{"formula": "AlN(0001) with 3/4 ML of F (1 ML = one per top-layer Al atom)", "case": "surface Al atom (bonded to 3 N, and to Cl of the adsorbate; 1.7 Å below the adsorbate-free surface's top heavy atom; one of 2 alike) beside intact adsorbed ZrCl4, areal coverage of 1.00 per square nanometer", "xc": "r²SCAN ΔSCF on r²SCAN+rVV10 geometries", "remark": "its lab check passed, but had no case like this; the slab has an unscreened polarization field; the slab's own field lowers the top's lines by roughly 0.55 eV against the substrate's; a bond of the surface opens", "Al 2p3/2 BE shift from the substrate signal [eV]": 0.30, "Al 2p3/2 CLS in the initial-state approximation, relative to the substrate peak [eV]": 0.23}
{"formula": "β-Si3N4(0001) with 6.0 OH and 6.0 NH per nm²", "case": "Al atom (bonded to 3 C, and to O of the surface) of intact adsorbed AlMe3, coverage 0.67 per nm²", "xc": "r²SCAN ΔSCF on r²SCAN+rVV10 geometries", "remark": "not checked against measurements; the surface is metastable, as it has a lower form", "Al 2p3/2 core-level shift vs. Al bonded to 3 C in gas-phase Al(CH3)3 [eV]": -1.45, "initial-state contribution to the Al 2p3/2 core-level binding-energy shift relative to Al bonded to 3 C in gaseous AlMe3 [eV]": -0.32, "final-state (screening) contribution to the Al 2p3/2 core-level shift relative to Al bonded to 3 C in gaseous AlMe3 [eV]": -1.13}
{"formula": "clean α-Al2O3(0001)", "case": "surface Al atom (bonded to 3 O, and to O of the adsorbate; 0.5 Å above the adsorbate-free surface's top heavy atom) beside intact adsorbed HCHO, areal coverage of 0.73 per square nanometer", "xc": "HSE06 ΔSCF on r²SCAN+rVV10 geometries", "Al 2p3/2 BE shift from the substrate signal [eV]": -0.14}
{"formula": "bare (-111) surface of monoclinic HfO2", "case": "Al atom (bonded to 3 C, and to O of the surface) of intact adsorbed AlMe3, areal coverage of 0.76 per square nanometer", "xc": "r²SCAN ΔSCF on r²SCAN+rVV10 geometries", "remark": "not checked against measurements", "Al 2p3/2 core-level shift vs. Al bonded to 3 C in gas-phase Al(CH3)3 [eV]": -1.83, "initial-state contribution to the Al 2p3/2 core-level binding-energy shift relative to Al bonded to 3 C in gaseous AlMe3 [eV]": -0.44, "final-state (screening) contribution to the Al 2p3/2 core-level shift relative to Al bonded to 3 C in gaseous AlMe3 [eV]": -1.39}